CrCu₆O₈ [Fm-3m], neutral interstitial H (Hᵢ), supercell of 30 atoms by r2SCAN (remark: doubtful: the cells may be in different spin or electronic states, so their differences needn't come from the stated change) → density of states within about 0.4 eV of the Fermi level 0.264 states/eV per atom, spin polarisation near the Fermi level 11.41 %, net spin moment of the cell 4.19 μB, largest spin moment on one atom 2.635 μB
HfTa3C4 [Cmmm], neutral Ta vacancy (site 2 of 2), 32-atom cell by LDA → density of states within about 0.4 eV of the Fermi level 0.252 states/eV per atom
WMoPd4 [P4/mmm] by r2SCAN → density of states within about 0.4 eV of the Fermi level 0.720 states/eV per atom
tetragonal CuSrO₂, Sr-site Y (Y_Sr), site fraction 1/8 by PBEsol → density of states within about 0.4 eV of the Fermi level 0.172 states/eV per atom
Np₄AsP₃ [Im-3m] by LDA+SOC → density of states within about 0.4 eV of the Fermi level 2.394 states/eV per atom, largest spin moment on one atom 3.100 μB, largest orbital moment on one atom, in size 2.407 μB
AlGa₄Pd [I4/mcm], Al-site Cd (Cd_Al), doped with 25% cadmium by PBEsol (remark: doubtful) → density of states within about 0.4 eV of the Fermi level 0.300 states/eV per atom
NiTiSi₄ [C2/m], neutral interstitial B (Bᵢ), supercell of 36 atoms by r2SCAN → density of states within about 0.4 eV of the Fermi level 0.288 states/eV per atom
IrWNb₆ [Amm2], neutral interstitial H (Hᵢ), supercell of 32 atoms by r2SCAN → density of states within about 0.4 eV of the Fermi level 0.620 states/eV per atom
Ti₂SbS [R3m], neutral interstitial O (Oᵢ), supercell of 52 atoms by HSE06 → density of states within about 0.4 eV of the Fermi level 0.517 states/eV per atom
NbW5Mo2 [I4/mmm], Ti substituting for Nb, 1 in 4 by PBEsol → density of states within about 0.4 eV of the Fermi level 0.447 states/eV per atom
WC-type MoN [P-6m2], N-site Br (Br_N), doped with 5.56% bromine by HSE06 → density of states within about 0.4 eV of the Fermi level 0.394 states/eV per atom
In₅AuSc [P4/mmm], neutral antisite In on the Au sublattice (In_Au), supercell of 28 atoms by r2SCAN+SOC → density of states within about 0.4 eV of the Fermi level 0.413 states/eV per atom